Formula & Symmetry & Theory & Lowest optical phonon at the zone centre (negative if imaginary) [cm⁻¹] \\
\hline
RbKZnSe & F-43m & AM05 & 37.49 \\
CoFePdNi & P2/m & DFT (PBEsol) & 93.48 \\
MnFe₂Ni₈ & C2/m & MEAM (force field) & 143.0 \\
Li₄Au₃Sb & I4/mmm & PET-MAD-S 1.6 (machine-learned potential) & 43.56 \\
PtGe₄S₂Te₃ & Cm & SevenNet-l3i5 (machine-learned potential) & 26.46 \\
HgSnSTe & I4̄m2 & PET-OMat-S (machine-learned potential) & -112.8 \\
Ag₃AsO₄ & C2/c & SevenNet-0 (machine-learned potential) & 19.32 \\
Sr₂Ca₃Pt₂ & C2/m & hybrid DFT (HSE06) & 52.16 \\